Simulation summary

Task: estimate the r2SCAN result for NbBO4 [I4_1/amd] (temperature: 300).
Answer: lattice thermal conductivity in its best direction at 300 K by the Boltzmann equation in r2SCAN 46.19 W/(m K), mean lattice thermal conductivity with one isotope of each element at 300 K by the Boltzmann equation in r2SCAN 38.61 W/(m K), share of the heat-carrying phonons' scattering that is by four-phonon collisions at 300 K by the Boltzmann equation in r2SCAN 2.3 %, free path beyond which half of the heat is carried at 300 K by the Boltzmann equation in r2SCAN 108.8 nm, lattice thermal conductivity along a at 300 K by the Boltzmann equation in r2SCAN 34.56 W/(m K) and lattice thermal conductivity along b at 300 K by the Boltzmann equation in r2SCAN 34.56 W/(m K)